Simulation summary

Crystal  Symmetry  Functional  Remark  Result
Pa7Ca8TeF48  I4mm  DFT (r2SCAN)  -  average volume per atom 22 Å³/atom
vanadium oxide (V3O7)  P4/nmm  DFT (r2SCAN)  the magnetic order is undecided  magnetization M 0.0 μB per atom